crystal & case & functional & remark & ¹⁷O C_Q [MHz] \\
\hline
a-InGaZnO$_{4}$ (cooling rate 3 K/ps) & O atom (bonded to 1 In and 2 Ga; 2.89 Å from the defect) at an O vacancy holding one H (charge -1; as H on metal; the missing O was bonded to 1 In, 1 Ga and 2 Zn; nearest metals Ga at 1.2 Å, Ga at 1.7 Å, Ga at 2.8 Å, Zn at 3.0 Å and In at 3.3 Å) & LAK on r2SCAN geometries & such values missed their lab check; a learned potential made the glass; it may ionize in a larger cell; metals trap two of the electrons, and in HSE06 such forms are almost never as stable as charge +1 & 5.38 \\